Li7MgTe2 (No. 160)
functional: r2SCAN+rVV10, from the optical spectrum
free-carrier plasma energy: 2.64 eV

ordered ScTe0.5S0.5 (No. 194)
functional: r2SCAN, from the optical spectrum
free-carrier plasma energy: 2.16 eV

WSi (No. 187)
functional: r2SCAN, from the optical spectrum
free-carrier plasma energy: 3.92 eV

Cu3Al2 (P-3m1)
functional: r2SCAN, from the optical spectrum
free-carrier plasma energy: 6.93 eV

TbSb (No. 225)
functional: r2SCAN+rVV10, from the optical spectrum
free-carrier plasma energy: 2.44 eV

SrNiH3 (Pm-3m)
functional: r2SCAN, from the optical spectrum
free-carrier plasma energy: 4.89 eV

ZnHf2Se4 (Fd-3m)
functional: r2SCAN, from the optical spectrum
free-carrier plasma energy: 3.06 eV

Li2Cu5S5 (No. 5)
functional: r2SCAN, from the optical spectrum
free-carrier plasma energy: 3.67 eV